methylated amorphous SiO2 as a model for SiOCH, with 2.8 Si–CH3 nm⁻² and 1.4 OH nm⁻², reaction Ru(dmbd)(CO)3 → Ru(dmbd)(CO)2* + CO (Ru(dmbd)(CO)3 = tricarbonyl(2,3-dimethylbutadiene)ruthenium), 1.45 nm² slab cell, gas phase at 10 Pa | transition-state theory on r2SCAN+rVV10 (remark: this method missed its lab check on sticking probabilities; one patch of a glass that a learned potential made; the slab may have a lower form) | Arrhenius parameter Ea for the rate constant from the adsorbed state at 250 °C: 1.59 eV | log10 A (s⁻¹), reaction from the adsorbed state, 250 °C: 13.1 | common logarithm of the forward reaction rate coefficient (per second, from the adsorbed state) at 250 °C: -2.2 | log10(k_rev/s⁻¹) at 250 °C: 9.4 | base-10 logarithm of the reactive sticking coefficient, 250 °C: -15.3
a-HfO2 (6.7 OH/nm²), reaction O-H* + Ru(tmm)(CO)3 → O-Ru(CO)3(tmm·H)* (Ru(tmm)(CO)3 = tricarbonyl(trimethylenemethane)ruthenium), 1.19 nm² supercell | rev-vdW-DF2//r2SCAN+rVV10 (remark: r2SCAN+rVV10 missed its lab check on barriers; one patch of a glass that a learned potential made) | activation barrier from the adsorbed state: 1.22 eV | ETS relative to the separated reactants: 0.53 eV
Si(100)-(2×1), with one Cl on each dimer atom, reaction Cl* + PH3 → PH2* + HCl, 1.18 nm² cell | r2SCAN+rVV10 | length of the P-Si bond created by the reaction, measured in the product: 2.26 Å
amorphous InGaO_x (In/Ga = 1/2), In atom (neighbours O at 2.09, 2.12, 2.19, 2.20, 2.33 and 2.38 Å; nearest metal Ga at 3.26 Å; 6.25 Å from the defect) at an O vacancy holding one H (charge 0; as H on metal; the missing O was bonded to 1 In and 2 Ga; nearest metals Ga at 1.6 Å, Ga at 1.7 Å, In at 2.9 Å, Ga at 3.1 Å and Ga at 3.2 Å) | LAK on r2SCAN geometries (remark: a learned potential made the glass; this form is never the stable one in HSE06) | s-projected atomic spin population (PAW sphere): 0.002 electrons | p spin population ρp inside the atom's PAW sphere: 0.002 electrons | on-site d spin population (PAW sphere): 0.001 electrons
VSi2 in P6222, unsupported 0.42-nm-thick nanosheet with (0001) faces, made, 2 monolayers | r²SCAN (remark: not checked against measurements; magnetic here, unlike the bulk, perhaps spuriously) | E − E_bulk per atom at 0 K: 0.748 eV per atom | energy relative to bulk, normalised to the nominal surface area (T = 0 K): 2.02 J/m^2
clean C54-TiSi2(001), reaction BuPO3H2 → O2P(OH)Bu* + H* (by O-H scission; BuPO3H2 = butylphosphonic acid), 1.57 nm² supercell | r2SCAN+rVV10 (remark: this method missed its lab check on barriers; the slab has a lower form) | activation barrier from the adsorbed state: 0.52 eV | ETS relative to the separated reactants: -1.91 eV
Mg at the bcc Mo Σ5 (210)[001] symmetric tilt GB, 0.89 nm² per solute atom | RPBE (remark: the same calculation in r2SCAN missed its lab check) | segregation energy at the most stable site, relative to a substitutional site in bulk Mo (negative = favorable segregation): -0.59 eV
gaseous tetrakis(dimethylamido)titanium (Ti(NMe2)4), N atom (bonded to 2 C and Ti; one of 4 alike), isolated molecule | HSE06 ΔSCF on r2SCAN+rVV10 geometries | N 1s ionization potential (IP, relative to vacuum, aligned to one experimental line): 402.90 eV | ΔBE(N 1s) vs. gas-phase NH3 (reference N bonded to 3 H): -2.62 eV
Ag5 cluster adsorbed on clean GaN(10-10), unreacted with the surface | rev-vdW-DF2 (remark: the same calculation in r2SCAN+rVV10 missed its lab check) | energy of the heaped or upright form less the flat-lying form: 0.11 eV
gas-phase dissociative ionization e⁻ + iBu → Me2C=CH2⁺ + H + 2 e⁻, parent molecule: isobutyl radical | r2SCAN-D4//ωB97X-D3(BJ) (remark: not checked against measurements) | thermochemical onset at 0 K: 10.17 eV
bare W(110) slab, reaction Ru(acac)2(CO)2 → C12H13O6Ru* + H* (by C-H scission; Ru(acac)2(CO)2 = bis(acetylacetonato)dicarbonylruthenium), 1.48 nm² supercell | RPBE//r2SCAN+rVV10 (remark: not checked against measurements) | E(adsorbed products) − E(separated reactants): -1.23 eV
gaseous Ge(OMe)4, name: tetramethoxygermane | ωB97X-D3(BJ) | zero-point energy: 4.623 eV
Cl substituting for Al at the Σ3 (112)[1-10] symmetric tilt grain boundary in CsCl-type NiAl, areal solute density 4.98 atoms/nm² | r²SCAN (remark: the solute changed the boundary's structure) | minimum Cl-Ni distance: 2.23 Å | minimum Cl-Al distance: 2.35 Å | chlorine solute charge by Bader partitioning: -0.88 e | segregation-induced normal expansion of the grain boundary, relative to the undecorated boundary: 0.43 Å
chd adsorbed on Si-terminated Mo5Si3(110), chd: 1,3-cyclohexadiene | rev-vdW-DF2 | closest C(ads)–Si(surf) contact: 1.93 Å | closest C(ads)–Mo(surf) contact: 2.55 Å | maximum C-C bond length within the adsorbate: 1.53 Å
amorphous Y2Si2O7, reaction Si-O + H2O → Si-OH + H-O of one molecule with one Si-O bond, at one 1.62 Å bond picked for a low transition state, with the attacked Si bonded to 4 O, and the leaving O to 1 Si and 2 Y at angles of 94° and 126° to the bond | PBE0-D3(BJ) on r2SCAN+rVV10 geometries (remark: barely checked against measurements; a learned potential made the glass; other bonds change too; probably about 0.2 eV too low, to judge by coupled cluster on molecules; the search is unsure in glasses with a metal; includes the molecule's move from another atom, where it may react more easily; the attacked bond doesn't fully break) | energy barrier relative to the most stable pre-reaction complex at the bond: 1.29 eV
amorphous In-Ga-Zn oxide (In:Ga:Zn = 5:1:6), Zn atom (bonded to 4 O; 3.00 Å from the defect) at an O vacancy (charge 0; the missing O was bonded to 1 In and 3 Zn; nearest metals In at 1.5 Å, Zn at 1.8 Å, Zn at 1.9 Å, Zn at 2.6 Å and Zn at 3.0 Å) | r²SCAN (remark: such values missed their lab check; a learned potential made the glass) | zinc-67 quadrupolar coupling C_Q: 13.9 MHz | electric field gradient asymmetry parameter: 0.50
single Zr atom on freestanding monolayer h-BN with one B vacancy | rev-vdW-DF2 on r2SCAN+rVV10 geometries (remark: the same calculation in r2SCAN+rVV10 missed its lab check) | binding energy at the most stable site, relative to the free atom (positive = bound): 12.22 eV | saddle-point energy for permeation relative to the free atom: -10.12 eV | energy relative to an adatom on the pristine sheet at its deepest site: -11.13 eV | ETS for penetration vs. adatom on the pristine sheet: -9.03 eV
Cu3Al in Pmmn, vacant Al site (VAl), axes labelled so that a is shorter than b | GGA-PBEsol (remark: the same calculation in r2SCAN missed its lab check on diffusion in compounds; its lowest form is Cu vacancy plus Cu on Al's site) | migration barrier along the a axis: 1.17 eV | diffusion activation energy Q along the a axis, defect formation plus migration, stoichiometric composition at 300 °C: 2.57 eV | Em (∥ a) from the lowest metastable minimum on the path: 1.11 eV | saddle-point energy relative to the unreconstructed defect, along a: 0.92 eV | activation energy for migration along [010]: 1.17 eV | Qb (formation plus migration), stoichiometric composition at 300 °C: 2.57 eV
organosilicate glass (SiCOH) with CH3/Si = 2/3 (Si27C18O45H54 model), reaction Si-CH3 + HBr → Si-Br + CH4 of one molecule with one Si-CH3 bond, transition state of attack on Si (linked to 3 O, 1 C) with C leaving (linked to 3 H, 1 Si, at 109°/110°/113° to the bond), for one representative linkage of 1.83 Å | r2SCAN+rVV10 (remark: the glass is a bond-switching model; other bonds change too) | imaginary vibrational frequency with the remaining glass atoms frozen: 208 1/cm | d(Si–C) between the attacked and leaving atoms: 2.20 Å | Si(attacked)–Br(molecule) distance: 2.80 Å | separation of the migrating hydrogen from the molecule-derived bromine: 2.03 Å | distance between the leaving-group carbon and the transferring hydrogen: 1.20 Å
an isolated pair of neutral Be and Zn atoms, lowest electronic state found, relative to the separate atoms | scalar-relativistic LDA (remark: not checked against measurements) | interaction energy at a separation of 1.4 Å: 5.579 eV | interaction energy at a separation of 1.5 Å: 3.885 eV | interaction energy at a separation of 1.6 Å: 2.718 eV | interaction energy at a separation of 1.8 Å: 1.052 eV | interaction energy at a separation of 2 Å: 0.213 eV | interaction energy at a separation of 2.2 Å: -0.167 eV
amorphous 1:1:2 indium-gallium-zinc oxide, Zn atom (bonded to 4 O; 2.96 Å from the defect) at an O vacancy holding two H (charge 0; as two H on metals; the missing O was bonded to 2 In and 2 Zn; nearest metals Zn at 2.1 Å, Zn at 2.2 Å, In at 2.2 Å, In at 2.5 Å and Zn at 3.5 Å) | r²SCAN (remark: such values missed their lab check; a learned potential made the glass) | zinc-67 quadrupolar coupling C_Q: 23.1 MHz | electric field gradient asymmetry parameter: 0.08
Cu(111) (clean surface), surface Cu atom (bonded to 9 Cu, and to F of the adsorbate; level with the adsorbate-free surface's top heavy atom; one of 3 alike) beside intact adsorbed MoF6, θ = 1.14 nm⁻² | r2SCAN ΔSCF on r2SCAN+rVV10 geometries (remark: its lab check passed, but had no case like this) | EB(Cu 2p3/2) (EF = 0, calibrated to one experimental line): 932.43 eV | Cu 2p3/2 chemical shift referenced to the substrate's own Cu 2p3/2 line: -0.37 eV | initial-state contribution to the substrate-referenced copper 2p3/2 binding-energy shift: -0.42 eV | relaxation contribution to the Cu 2p3/2 chemical shift with respect to the substrate peak: 0.05 eV
gaseous ZnEt, name: ethylzinc | ωB97M-V//ωB97X-D3(BJ) | ΔE for cation relaxation from the neutral equilibrium structure: -0.11 eV | ΔE for anion relaxation from the neutral equilibrium structure: -0.03 eV
bare β-Si3N4(0001), surface Si atom (bonded to 3 N, and to Cl of the adsorbate; 0.3 Å below the adsorbate-free surface's top heavy atom; one of 3 alike) beside intact adsorbed ZrCl4, coverage 0.67 per nm² | PBEsol ΔSCF on r2SCAN+rVV10 geometries (remark: its lab check passed, but had no case like this; the surface is metastable, as it has a lower form) | Si 2p3/2 binding energy (referenced to the vacuum level of the adsorbate-free surface, calibrated to one measured line): 107.45 eV | Si 2p3/2 chemical shift referenced to the substrate's own Si 2p3/2 line: 0.72 eV
loss of one H atom from adsorbed COOH to the Al/Sc-terminated Al3Sc(111) surface, leaving CO2* and H* | rev-vdW-DF2 (remark: this method missed its lab check) | reaction barrier measured from the adsorbed reactant: 0.71 eV
reaction Co(Me-amd)2(g) + 4/3 AlH(CH3)2(g) → CoAl(s) + 1/3 AlH2(Me-amd)(g) + 5/3 CH3CN(g) + 13/6 C2H4(g) + 5/3 HCN(g) + 25/6 H2(g), Me-amd: N,N'-dimethylacetamidinate | ωB97M(2) with measured sublimation enthalpies and rev-vdW-DF2's formation energy of the solid (remark: the same calculation in ωB97M-V missed its lab check) | reaction enthalpy at 298 K: 2.20 eV
amorphous In-Ga-Zn oxide (In:Ga:Zn = 3:1:2), In atom (bonded to 5 O at 2.01 to 2.26 Å), defect-free, quenched sample 4 | r²SCAN (remark: such values missed their lab check, which had only other elements; a learned potential made the glass) | ¹¹⁵In C_Q: -388 MHz | electric field gradient asymmetry parameter: 0.71
second intermediate in Ga–P bond cleavage of Ga(OH)2(H2O)-PH2 (GaP cluster model) by HF in water, no further explicit waters, etchant at 1 mol/L, a path on which the metal first binds the new group; at this point: with the bond whole and a new group other than water on the metal | ωB97M-V/SMD//B3LYP-D4 | Wiberg bond index of the Ga–P bond to the leaving group: 0.65 | net atomic charge of the gallium centre from intrinsic atomic orbitals: 1.27 e | IAO-derived partial atomic charge on the P being displaced: 0.30 e | Ga–F Wiberg index for the newly created bond: 0.55
ZrCu4Ag in F-43m, geometry optimized at the r²SCAN level | HSE | ρ₀ × λ, isotropic constant electron mean free path: 11.3 ×10⁻¹⁶ Ω m²
the gas-phase ion-pair formation e⁻ + SnH3Ph → SnH3⁻ + Ph⁺ + e⁻ | PBE0-D3(BJ)//ωB97X-D3(BJ) (remark: not checked against measurements) | thermochemical onset at 0 K: 9.61 eV
uncovered Ru(0001) surface, reaction H2 → H* + H* (dissociative adsorption), 1.01 nm² surface cell | r2SCAN+rVV10 | TS bond length of the H–H bond that is cleaved: 1.16 Å | νi(TS), lower bound: 712 1/cm
gaseous CaH2⁻, doublet, anion of: calcium dihydride | ωB97X-D3(BJ) | Ca Hirshfeld charge: -0.24 e | Hirshfeld partial charge on each hydrogen atom: -0.38 e | Hirshfeld atomic spin population of calcium: 0.95 | Hirshfeld spin population per H atom: 0.03